Computed values

AM05 predicts that silver incorporated on the platinum sublattice in Ti2PtNiSi2 in Pmn2_1 (1 in every 4 substituted) has an average DOS within approximately ±0.4 eV of the Fermi level of 0.548 states/eV per atom.
DFT-LDA predicts that lead incorporated on the arsenic sublattice in YCuAsP in P4/nmm (x_Pb = 25%) (remark: doubtful) has an average DOS within approximately ±0.4 eV of the Fermi level of 0.256 states/eV per atom.
GGA-PBE predicts that a neutral C interstitial in PdZn in R-3m (32-atom cell) has an average DOS within approximately ±0.4 eV of the Fermi level of 0.344 states/eV per atom.
r2SCAN meta-GGA predicts that aluminum incorporated on the indium sublattice (next to 8 In, 2 Sr and 2 Zr) in SrZrIn6 in P4/mmm (x_Al = 16.7%) has an average DOS within approximately ±0.4 eV of the Fermi level of 0.439 states/eV per atom.